DFT results

HSE06 gives a neutral Mg vacancy (next to 3 In, 7 Mg and 3 Zn) in Mg3ZnIn [C2/m] (30-atom cell) a density of states within about 0.4 eV of the Fermi level of 0.334 states/eV per atom.

r²SCAN gives BaMgO8S2 [R-3] an elastic constant C33 of 70.99 GPa, an elastic constant C44 of 44.75 GPa, a Poisson's ratio (Hill average) of 0.234, a longitudinal speed of sound in a polycrystal of 5.343 km/s, a transverse speed of sound in a polycrystal of 3.149 km/s and an elastic Debye temperature of 446.3 K.

r²SCAN predicts that AsRhSr [P213] has a density of states within about 0.4 eV of the Fermi level of 0.307 states/eV per atom.

r2SCAN+rVV10 gives aluminum replacing lead (site 1 of 3) in O12Pb3SrTi4 [Amm2] (1 out of 6) (remark: doubtful: it relaxed to a cell whose proportions differ from the given one's by over 8%) a substitution energy of -1.05 eV.

LDA gives tellurium replacing selenium (site 3 of 4) in Mo3S4Se4Ta [P1] (1 out of 8) a density of states within about 0.4 eV of the Fermi level of 0.310 states/eV per atom.

PBEsol gives the (100) surface of Ba4SbBiO [I4mm] (10.4 Å film) an ionization potential of 2.27 eV.

MACE-MPA-0 (machine-learned potential) gives bismuth replacing silicon in hexagonal tungsten disilicide (1 out of 18) a substitution energy of 4.88 eV.

r²SCAN gives Hf3V [Fm-3m] (remark: doubtful: the cell is unstable against strain in DFT) a bulk modulus of 130 GPa.

PBEsol gives germanium replacing gallium in GaScZn2 [P4/mmm] (doped with 12.5% germanium) a density of states within about 0.4 eV of the Fermi level of 0.507 states/eV per atom.

LDA gives the NbPdSi (10-10) surface [P-62m] (t_film = 9.2 Å) (remark: doubtful) a work function of 4.51 eV.

HISS gives the Mo4NbW5 (110) surface [P4/mmm] (t_film = 6.7 Å) (remark: doubtful: it includes the strain energy of another functional's geometry) a surface energy of 3.86 J/m².

HSE06 predicts that the antifluorite dimagnesium carbide (111) surface (t_film = 9.4 Å) has a theoretical band gap of 1.24 eV.

PBEsol predicts that a neutral Rh-on-Mg antisite in CaMg2Rh [Cmcm] (32-atom cell) has a density of states within about 0.4 eV of the Fermi level of 0.553 states/eV per atom.

r2SCAN+SOC predicts that tellurium replacing selenium in AgRh2Se4 [I41/amd] (1 out of 16) has a density of states within about 0.4 eV of the Fermi level of 0.460 states/eV per atom.

r²SCAN predicts that the (100) surface of Al5P4Sb [I-4] (17.7 Å film) has an ionization potential of 5.19 eV.

mBEEF predicts that NiTaO4 [I41md] has a largest spin moment on one atom of 0.978 μB.

MACE-MPA-0 (machine-learned potential) predicts that GeMn3 [Fm-3m] has a volume of 12.0 Å³ per atom.

HSE06 gives the AgGaOS (001) surface [P21/c] (t_film = 5.8 Å) a theoretical band gap of 3.06 eV.

r²SCAN predicts that a neutral vacancy on the magnesium sublattice (next to 12 Mg) in CrGaMg14 [P-6m2] (32 atoms per supercell) has a density of states within about 0.4 eV of the Fermi level of 0.362 states/eV per atom, a spin polarisation near the Fermi level of -5.26 %, a net spin moment of the cell of 8.481 μB and a largest spin moment on one atom of 4.037 μB.

rSCAN predicts that Cl4CsH2Rb [I422] (remark: doubtful: it includes the strain energy of another functional's geometry) has an energy of formation of -1.45 eV per atom.

r²SCAN gives MgSc2SiSn [Pmc21] a volume of 21.0 Å³ per atom.

PBEsol+U gives vanadium replacing hafnium in Hf2MoO6 [C2/m] (doped with 25% vanadium) a net spin moment of the cell of 5 μB and a largest spin moment on one atom of 1.922 μB.

AM05 predicts that the Pd2SiY (10-10) surface [P63/mmc] (t_film = 7.3 Å) has a work function of 3.24 eV.

PET-OMat-S (machine-learned potential) gives aluminum replacing boron in CrB-type niobium monoboride [Cmcm] (1 out of 14) a substitution energy of 2.48 eV.

r²SCAN gives cadmium replacing nickel in GeNiPd [P4/nmm] (1 out of 8) a density of states within about 0.4 eV of the Fermi level of 0.364 states/eV per atom.

r²SCAN predicts that the Ag3Al5 (110) surface [P4/mmm] (t_film = 8.1 Å) has a surface energy of 1.07 J/m².

HSE06 gives the NiPt5 (010) surface [Cmmm] (t_film = 11.6 Å) a density of states within about 0.2 eV of the Fermi level of 0.631 states/eV per atom, a spin polarisation near the Fermi level of -1.38 % and a largest spin moment on one atom of 1.521 μB.

When HfO2 (phase not stated) is measured, the Poisson's ratio is 0.25 (bulk value). PBEsol gives rutile hafnium oxide [P42/mnm] (remark: doubtful: two programs disagree under PBEsol) an elastic constant C33 of 473.7 GPa and a Poisson's ratio (Hill average) of 0.299.

LDA predicts that I substituting for Se (site 3 of 3) in W3MoSe3Te5 [Cm] (1 in 6) has a theoretical gap between filled and empty levels of 0.000 eV.

BEEF-vdW predicts that Ti2Mn2NiRuAl2 [P-4m2] has a density of states within about 0.4 eV of the Fermi level of 0.912 states/eV per atom, a spin polarisation near the Fermi level of -41.78 % and a largest spin moment on one atom of 2.594 μB.

r2SCAN+SOC gives a neutral vacancy on the silicon sublattice (next to 3 Ge and 1 Si) in Ge8Si3Sn [Cm] (pure-element reservoirs, 24-atom supercell) (remark: doubtful: it includes the strain energy of another functional's geometry) a defect formation energy of 1.78 eV.

GFN1-xTB (tight binding) gives a neutral Ge-on-Si antisite (site 1 of 3) in GeSi5 [P2/c] (48-atom cell) a theoretical widest gap near the Fermi level of 0.328 eV and a theoretical gap between filled and empty levels of 0.328 eV.